Calculated properties

An O atom (bonded to 1 Ga and 2 Zn; 2.69 Å from the defect) at an O vacancy holding one H (charge -1; as H on metal; the missing O was bonded to 1 Ga and 3 Zn; nearest metals Ga at 1.7 Å, Zn at 1.9 Å, Zn at 2.1 Å, Zn at 2.3 Å and Ga at 3.5 Å) in amorphous Ga-Zn oxide (Ga:Zn = 1:2) was studied in LAK on r2SCAN geometries (remark: such values missed their lab check; a learned potential made the glass; metals trap two of the electrons, and in HSE06 such forms are almost never as stable as charge +1; the sign means little, as η is near 1), where its ¹⁷O quadrupolar coupling constant C_Q equals 4.11 MHz.